At the r²SCAN+rVV10 level, the band of the rock of CH3 bonded to Ru and Si (the 2nd highest in wavenumber of 3 such; one mode per cell) at the reacting site before the step SiMe3* → SiMe2* + Me* (earlier: SiMe3(NMe2) dissociates at its bond to NMe2) on uncovered (0001) face of ruthenium (cell area 1.0 nm²) (remark: not checked against measurements) shows an IR band intensity per simulation cell (electric field along the surface normal) of 0.0 km/mol.
According to GGA-PBEsol, the band of the antisymmetric N-C stretch of CH3 bonded to N (mixed with the rock of CH3 bonded to N; the lower in wavenumber of 2 such; one mode per cell) at the reacting site after the step O-HfCl3* + Me2NNH2 → O-HfCl2(NHNMe2)* + HCl (earlier: HfCl4 binds at O-H and loses Cl as HCl) on α-cristobalite SiO2(101) with 4.9 single silanols per nm² (1.6 nm² cell) (remark: not checked against measurements; the product may have lower forms; rough, from few k-points) has an IR band intensity per simulation cell (sum over both field directions parallel to the surface) of 3.2 km/mol.
According to GGA-PBEsol, the band of the bend of SiH bonded to Ge and two Si (4 modes per cell) at the reacting site after the step Si2H6(g) → Si2H5* + H* (at two bonded surface atoms (bare Si and bare Ge)) on Si(110) with adsorbed H covering the rest of the surface (cell area 1.3 nm²) (remark: not checked against measurements; the product may have lower forms) has an IR band intensity per simulation cell (electric field along the surface normal) of 2.7 km/mol.
According to GGA-PBEsol, the band of the rock of CH3 bonded to C (mixed with the skeletal bend at Mo bonded to four N; the 4th highest in wavenumber of 4 such; one mode per cell) at the reacting site after the step N-H* + Mo(NtBu)2(NMe2)2 → N-Mo(NtBu)2(NMe2)* + HNMe2 on β-Si3N4(0001) with 6.0 NH2/nm² and 6.0 NH/nm² (cell area 1.5 nm²) (remark: not checked against measurements; the product may have lower forms; less sure, as it couples to atoms that were held) has an IR band intensity per simulation cell (electric field along the surface normal) of 0.0 km/mol.
At the GGA-PBEsol level, the band of the bend of OH bonded to Ga and In (the lower in wavenumber of 2 such; one mode per cell) at the reacting site before the step O-H* + Si(OEt)4 → O-Si(OEt)3* + EtOH on amorphous InGaZnO4 with 6.9 OH per nm² (1.2 nm² cell) (remark: not checked against measurements; one small patch, and a learned potential made the glass; less sure, as it couples to atoms that were held) shows an IR band intensity per simulation cell (electric field along the surface normal) of 2.4 km/mol.
According to GGA-PBEsol, the band of the Mo-O stretch of O bonded to Hf and Mo (one mode per cell) at the reacting site after the step O-MoF5* + H2O → O-MoF4(OH)* + HF (earlier: MoF6 binds at O-H and loses F as HF) on hydroxylated m-HfO2(-111) with 2.3 terminal and 2.3 bridging OH groups per nm² (cell area 1.3 nm²) (remark: not checked against measurements; other bonds also changed, which the equation doesn't show; the product may have lower forms) has an IR band intensity per simulation cell (electric field along the surface normal) of 0.2 km/mol.